DFT results

slab model of the orthorhombic Pca21 HfO2 (111) surface (free-standing, 3 cation layers), polar axis ∥ c, uncapped, with in-plane lattice relaxation, areas quoted as cut by r2SCAN on r2SCAN+rVV10 geometries (remark: not checked against measurements; includes the effect of the field from its faces' net charge) -> surface excess energy per unit area relative to the parent crystal, averaged over both sides 1.370 J/m2, energy difference E − Em (m: bulk monoclinic P21/c phase) 701.7 meV per cation
a free-standing (101) film of 8 cation layers cut from polar orthorhombic (Pca21) ZrO2, polar axis c, with 3 × (O replaced by 2 F) on each face per 37 Å² cell by r2SCAN on r2SCAN+rVV10 geometries (remark: not checked against measurements; includes the effect of the field from its faces' net charge; it may have no barrier to the lower form; only metastable) -> surface excess energy per unit area, averaged over the top and bottom surfaces and referenced to the crystal and free HF and H2O at 0 K -0.926 J/m2, energy above the monoclinic bulk (space group P21/c), with HF and H2O referenced to the free molecules at 0 K -218.0 meV per cation, reaction energy relative to the bare film per O replaced by 2 F, consuming HF and releasing H2O (negative if favorable) -2.181 eV
slab model of the orthorhombic Pca21 Hf0.5Zr0.5O2 (111) surface (free-standing, 6 cation layers), clean slab, c as the polar axis, Hf layers alternating with Zr layers by r2SCAN on r2SCAN+rVV10 geometries (remark: not checked against measurements; includes the effect of the field from its faces' net charge) -> surface excess energy per unit area relative to the parent crystal, averaged over both sides 1.443 J/m2, energy difference E − Em (m: bulk monoclinic P21/c phase) 395.3 meV per cation